Relaxed structures from a DFT study of a vacancy of O next to interstitial H in GeO2 (P42/mnm)

They can include metastable forms, forms that only their symmetry keeps from distorting, and reference structures, such as a clean host or a free molecule. Many lattices were held, and may come from another functional. Learned potentials proposed many of the starting structures, and made any amorphous part.

A supercell with the defect (48 Ge, 1 H and 95 O atoms, charge +1), relaxed in r2SCAN:
144
Lattice="0 8.8233 8.6103 8.8233 0 -8.6103 0 8.8233 -8.6103" pbc="T T T"
O 7.505 7.476 -14.369
Ge 8.779 8.868 -14.322
O 7.974 5.277 -12.922
Ge 6.622 6.617 -12.912
O 5.278 7.967 -12.916
O 7.957 9.69 -12.898
O 7.475 7.477 -11.479
Ge 4.412 8.821 -11.478
O 5.758 10.172 -11.474
O 7.475 11.888 -11.474
O 7.97 5.267 -10.049
Ge 6.619 6.614 -10.043
O 5.255 7.957 -10.036
O 3.547 9.673 -10.04
O 7.966 9.681 -10.04
Ge 6.615 11.032 -10.044
O 5.265 12.382 -10.042
O 7.974 14.1 -10.04
O 7.476 3.059 -8.616
O 5.765 5.748 -8.61
O 3.022 7.494 -8.574
O 7.472 7.473 -8.61
Ge 4.42 8.837 -8.606
O 1.348 10.144 -8.594
O 5.762 10.174 -8.609
O 7.473 11.885 -8.609
Ge 8.81 13.227 -8.606
O 7.503 16.299 -8.594
O 7.96 0.863 -7.175
Ge 6.608 2.215 -7.176
O 5.282 3.541 -7.176
O 3.608 5.216 -7.176
O 7.968 5.263 -7.176
Ge 2.343 6.48 -7.176
Ge 6.625 6.611 -7.176
O 5.258 7.955 -7.176
H 0.755 8.069 -7.182
O 3.559 9.692 -7.176
O 7.965 9.682 -7.175
Ge 2.207 11.039 -7.176
Ge 6.618 11.029 -7.176
O 5.267 12.379 -7.175
O 7.955 14.087 -7.176
Ge 6.608 15.44 -7.176
O 1.328 5.803 -5.778
O 3.02 7.495 -5.778
O 1.347 10.142 -5.758
O 5.764 1.348 -5.735
O 3.075 3.059 -5.74
O 7.475 3.059 -5.735
Ge 4.445 4.378 -5.719
O 5.765 5.749 -5.74
O 7.471 7.473 -5.741
Ge 4.42 8.837 -5.746
O 5.762 10.174 -5.742
O 3.053 11.881 -5.738
O 7.473 11.885 -5.742
Ge 4.411 13.236 -5.741
Ge 8.81 13.227 -5.746
O 5.766 14.593 -5.738
O 3.556 0.854 -4.302
Ge 2.209 2.205 -4.308
Ge 6.612 2.211 -4.296
O 0.867 3.569 -4.316
O 5.272 3.551 -4.286
O 3.551 5.273 -4.322
O 7.969 5.268 -4.302
Ge 2.195 6.628 -4.31
Ge 6.618 6.614 -4.308
O 0.848 7.976 -4.317
O 5.255 7.956 -4.316
O 3.547 9.673 -4.312
O 7.966 9.681 -4.31
Ge 2.207 11.025 -4.301
Ge 6.616 11.031 -4.306
O 0.857 12.369 -4.305
O 5.266 12.381 -4.309
O 3.552 14.095 -4.309
O 3.062 3.064 -2.871
Ge 0.003 4.411 -2.873
Ge 4.402 4.422 -2.863
O 1.347 5.766 -2.878
O 5.76 5.761 -2.872
O 3.058 7.476 -2.878
O 7.474 7.477 -2.872
Ge 0.001 8.823 -2.855
Ge 4.412 8.821 -2.873
O 1.347 10.172 -2.869
O 5.759 10.171 -2.878
O 3.062 11.887 -2.869
O 7.476 11.887 -2.877
Ge 0.003 13.234 -2.868
Ge 4.403 13.244 -2.878
O 1.348 14.588 -2.864
O 5.76 14.584 -2.87
O 3.059 16.299 -2.864
O 7.959 9.688 -1.451
O 5.273 12.373 -1.454
Ge 2.207 2.202 -1.44
O 0.857 3.546 -1.436
O 3.551 5.272 -1.433
Ge 2.204 6.619 -1.435
Ge 6.621 6.617 -1.44
O 0.858 7.966 -1.432
O 5.277 7.966 -1.436
O 3.556 9.677 -1.439
Ge 2.209 11.028 -1.433
Ge 6.614 11.032 -1.444
O 0.867 12.392 -1.425
O 3.552 14.095 -1.42
Ge 2.196 15.451 -1.432
O 0.849 16.798 -1.424
O 3.054 3.058 -0.003
Ge 0.002 4.411 -0.002
Ge 4.411 4.412 0.001
O 1.35 5.759 -0.001
O 5.765 5.769 -0.003
O 3.065 7.473 -0.001
Ge -0.001 8.824 0.004
Ge 4.412 8.822 -0.002
Ge 8.783 8.864 -0.026
O 1.35 10.175 0.001
O 5.764 10.171 -0.005
O 3.075 11.882 0
Ge 4.446 13.201 -0.022
O 1.329 14.625 0.036
O 0.853 3.547 1.435
O 3.557 5.267 1.435
Ge 2.205 6.618 1.435
O 0.857 7.967 1.435
O 5.277 7.97 1.435
O 3.56 9.678 1.435
Ge 2.213 11.022 1.435
O 0.868 12.389 1.435
Ge 0.002 4.411 2.872
O 1.35 5.759 2.87
O 3.065 7.473 2.87
Ge -0.001 8.824 2.866
Ge 4.412 8.822 2.872
O 1.351 10.175 2.869
Ge 2.205 6.619 4.304
O 0.858 7.965 4.302
Ge 0.001 8.823 5.726
O 1.347 10.172 5.738
